{"formula": "AuPSe4", "sg": "P-1", "xc": "HSE06+D3(BJ)", "electron band mass [m_0]": 0.54}
{"formula": "CsNaH4N2", "sg": "Pm", "xc": "r²SCAN", "electron band mass [m_0]": 0.48}
{"formula": "vacancy-ordered double perovskite Cs2ZrBr6", "xc": "mTASK", "remark": "doubtful", "electron band mass [m_0]": 2.22}
{"formula": "Na2LiSbSe4", "sg": "I-4", "xc": "GGA-PBEsol", "remark": "doubtful: it relaxed to a cell whose proportions differ from the given one's by over 8%", "electron band mass [m_0]": 0.74}